Computed values

Within DFT-r2SCAN, YMgZr2Ir4 (R-3m, no. 166) is found to have a bare intraband plasma frequency ħω_p of 4.57 eV, a lowest plasmon energy ħω_pl of 13.42 eV, a localized surface plasmon resonance quality factor −ε1/ε2 at 633 nm of 0.12, a solar absorptance of an opaque sample of 43 %, a visible light transmittance of a 10 nm film of 35 % and a bandwidth of hyperbolic dispersion of 0.00 eV. Within DFT-r2SCAN, Mg4RhPt3 (P4/mmm) is found to have a bare intraband plasma frequency ħω_p of 5.14 eV, a lowest principal unscreened plasma frequency of 4.82 eV, a lowest plasmon energy ħω_pl of 15.64 eV, a localized surface plasmon resonance quality factor −ε1/ε2 at 633 nm of 0.93, a solar absorptance of an opaque sample of 28 % and a visible light transmittance of a 10 nm film of 30 %. Ta5Mn4Ru (P4/mmm) was studied in DFT-r2SCAN, where its bare intraband plasma frequency ħω_p equals 4.04 eV, its lowest principal unscreened plasma frequency equals 3.40 eV, its lowest plasmon energy ħω_pl equals 22.38 eV, its solar absorptance of an opaque sample equals 44 %, its visible light transmittance of a 10 nm film equals 12 % and its bandwidth of hyperbolic dispersion equals 0.00 eV. Within DFT-r2SCAN, LaIr12B6 (R-3m, no. 166) is found to have a bare intraband plasma frequency ħω_p of 2.69 eV, a lowest principal unscreened plasma frequency of 2.64 eV, a solar absorptance of an opaque sample of 42 %, a visible light transmittance of a 10 nm film of 17 %, a bandwidth of hyperbolic dispersion of 0.00 eV and an average interband contribution to Im(ε) in the 800–2500 nm range of 37. Sr2PdPt (P21/m) was studied in DFT-r2SCAN, where its bare intraband plasma frequency ħω_p equals 1.89 eV, its lowest principal unscreened plasma frequency equals 1.53 eV, its lowest plasmon energy ħω_pl equals 6.60 eV, its solar absorptance of an opaque sample equals 53 %, its visible light transmittance of a 10 nm film equals 38 % and its bandwidth of hyperbolic dispersion equals 0.00 eV. Within DFT-r2SCAN, SrMnN3 (Cmcm, no. 63) is found to have a bare intraband plasma frequency ħω_p of 2.17 eV, a lowest principal unscreened plasma frequency of 0.75 eV, a lowest plasmon energy ħω_pl of 10.34 eV, a solar absorptance of an opaque sample of 55 %, a visible light transmittance of a 10 nm film of 35 % and a bandwidth of hyperbolic dispersion of 0.00 eV. Within DFT-r2SCAN, Mg5Cu (C2/m, no. 12) is found to have a bare intraband plasma frequency ħω_p of 7.05 eV, a lowest principal unscreened plasma frequency of 6.74 eV, a lowest plasmon energy ħω_pl of 11.27 eV, a localized surface plasmon resonance quality factor −ε1/ε2 at 633 nm of 2.2, a solar absorptance of an opaque sample of 14 % and a visible light transmittance of a 10 nm film of 22 %. Sr2Rh5B2 (R-3m) was studied in DFT-r2SCAN, where its bare intraband plasma frequency ħω_p equals 3.60 eV, its lowest principal unscreened plasma frequency equals 3.19 eV, its lowest plasmon energy ħω_pl equals 9.92 eV, its localized surface plasmon resonance quality factor −ε1/ε2 at 633 nm equals 0.28, its solar absorptance of an opaque sample equals 40 % and its visible light transmittance of a 10 nm film equals 35 %. Fe2Si (P-62m, no. 189) was studied in DFT-r2SCAN, where its bare intraband plasma frequency ħω_p equals 3.07 eV, its lowest principal unscreened plasma frequency equals 2.91 eV, its lowest plasmon energy ħω_pl equals 21.43 eV, its localized surface plasmon resonance quality factor −ε1/ε2 at 633 nm equals 0.18, its solar absorptance of an opaque sample equals 41 % and its visible light transmittance of a 10 nm film equals 20 %. Tm4B3C4 (P-1) was studied in DFT-r2SCAN, where its bare intraband plasma frequency ħω_p equals 3.40 eV, its lowest principal unscreened plasma frequency equals 1.94 eV, its lowest plasmon energy ħω_pl equals 18.46 eV, its solar absorptance of an opaque sample equals 61 %, its visible light transmittance of a 10 nm film equals 47 % and its bandwidth of hyperbolic dispersion equals 0.28 eV. Within DFT-r2SCAN, PdCuSb2 (P-3m1, no. 164) is found to have a bare intraband plasma frequency ħω_p of 6.68 eV, a lowest principal unscreened plasma frequency of 6.07 eV, a lowest plasmon energy ħω_pl of 15.28 eV, a localized surface plasmon resonance quality factor −ε1/ε2 at 633 nm of 1.1, a solar absorptance of an opaque sample of 24 % and a visible light transmittance of a 10 nm film of 23 %. Ni3AuSi6 (R-3m) was studied in DFT-r2SCAN, where its bare intraband plasma frequency ħω_p equals 5.28 eV, its lowest principal unscreened plasma frequency equals 2.76 eV, its lowest plasmon energy ħω_pl equals 19.51 eV, its solar absorptance of an opaque sample equals 45 %, its visible light transmittance of a 10 nm film equals 22 % and its bandwidth of hyperbolic dispersion equals 0.19 eV. Sr4Pt3Ga (Pmm2, no. 25) was studied in DFT-r2SCAN, where its bare intraband plasma frequency ħω_p equals 3.10 eV, its lowest principal unscreened plasma frequency equals 1.78 eV, its lowest plasmon energy ħω_pl equals 7.17 eV, its solar absorptance of an opaque sample equals 51 %, its visible light transmittance of a 10 nm film equals 35 % and its bandwidth of hyperbolic dispersion equals 0.02 eV. NaCl-type ThSb was studied in r2SCAN+rVV10, where its bare intraband plasma frequency ħω_p equals 4.90 eV, its lowest plasmon energy ħω_pl equals 11.12 eV, its solar absorptance of an opaque sample equals 56 %, its visible light transmittance of a 10 nm film equals 51 % and its average interband contribution to Im(ε) in the 800–2500 nm range equals 4.1. CaNi2Cu3 (P6/mmm, no. 191) was studied in DFT-r2SCAN, where its bare intraband plasma frequency ħω_p equals 4.54 eV, its localized surface plasmon resonance quality factor −ε1/ε2 at 633 nm equals 0.32, its solar absorptance of an opaque sample equals 38 %, its visible light transmittance of a 10 nm film equals 30 %, its bandwidth of hyperbolic dispersion equals 0.00 eV and its average interband contribution to Im(ε) in the 800–2500 nm range equals 36. Y5Ni2Cu (I4/mcm) was studied in DFT-r2SCAN, where its bare intraband plasma frequency ħω_p equals 2.26 eV, its lowest plasmon energy ħω_pl equals 12.59 eV, its localized surface plasmon resonance quality factor −ε1/ε2 at 633 nm equals 0.31, its solar absorptance of an opaque sample equals 39 %, its visible light transmittance of a 10 nm film equals 29 % and its bandwidth of hyperbolic dispersion equals 0.00 eV. Within DFT-r2SCAN, Sr5CaAu6 (Immm, no. 71) is found to have a bare intraband plasma frequency ħω_p of 5.51 eV, a lowest principal unscreened plasma frequency of 5.35 eV, a lowest plasmon energy ħω_pl of 10.75 eV, a localized surface plasmon resonance quality factor −ε1/ε2 at 633 nm of 0.98, a solar absorptance of an opaque sample of 36 % and a visible light transmittance of a 10 nm film of 67 %. Nb3Rh2In3 (P-62m, no. 189) was studied in DFT-r2SCAN, where its bare intraband plasma frequency ħω_p equals 3.09 eV, its lowest principal unscreened plasma frequency equals 2.73 eV, its lowest plasmon energy ħω_pl equals 14.23 eV, its localized surface plasmon resonance quality factor −ε1/ε2 at 633 nm equals 0.07, its solar absorptance of an opaque sample equals 40 % and its visible light transmittance of a 10 nm film equals 21 %. Within DFT-r2SCAN, Y3Mg3Au2Ga (P-62m, no. 189) is found to have a bare intraband plasma frequency ħω_p of 3.64 eV, a lowest principal unscreened plasma frequency of 2.64 eV, a lowest plasmon energy ħω_pl of 12.24 eV, a localized surface plasmon resonance quality factor −ε1/ε2 at 633 nm of 0.35, a solar absorptance of an opaque sample of 37 % and a visible light transmittance of a 10 nm film of 26 %. Within DFT-r2SCAN, PdPt3Cu2 (P-3m1, no. 164) is found to have a bare intraband plasma frequency ħω_p of 6.76 eV, a lowest principal unscreened plasma frequency of 4.38 eV, a localized surface plasmon resonance quality factor −ε1/ε2 at 633 nm of 0.78, a solar absorptance of an opaque sample of 26 %, a visible light transmittance of a 10 nm film of 23 % and a bandwidth of hyperbolic dispersion of 0.00 eV. La5Cu4GaAl15 (I4mm, no. 107) was studied in DFT-r2SCAN, where its bare intraband plasma frequency ħω_p equals 3.16 eV, its lowest principal unscreened plasma frequency equals 1.84 eV, its lowest plasmon energy ħω_pl equals 13.56 eV, its localized surface plasmon resonance quality factor −ε1/ε2 at 633 nm equals 0.12, its solar absorptance of an opaque sample equals 38 % and its visible light transmittance of a 10 nm film equals 19 %. Within DFT-r2SCAN, ordered Hf1.5Zr0.5Cu (P4mm, no. 99) is found to have a bare intraband plasma frequency ħω_p of 3.43 eV, a lowest principal unscreened plasma frequency of 2.76 eV, a lowest plasmon energy ħω_pl of 15.66 eV, a solar absorptance of an opaque sample of 42 %, a visible light transmittance of a 10 nm film of 22 % and a bandwidth of hyperbolic dispersion of 0.00 eV. Within r2SCAN+rVV10, Y5SiBi4 (I4/m, no. 87) is found to have a bare intraband plasma frequency ħω_p of 2.98 eV, a lowest plasmon energy ħω_pl of 14.72 eV, a solar absorptance of an opaque sample of 58 %, a visible light transmittance of a 10 nm film of 44 %, a bandwidth of hyperbolic dispersion of 0.00 eV and an average interband contribution to Im(ε) in the 800–2500 nm range of 19. Within DFT-r2SCAN, YPt7Sb2P2 (I4/mmm, no. 139) is found to have a bare intraband plasma frequency ħω_p of 3.93 eV, a lowest principal unscreened plasma frequency of 3.34 eV, a lowest plasmon energy ħω_pl of 16.06 eV, a localized surface plasmon resonance quality factor −ε1/ε2 at 633 nm of 0.01, a solar absorptance of an opaque sample of 40 % and a visible light transmittance of a 10 nm film of 17 %.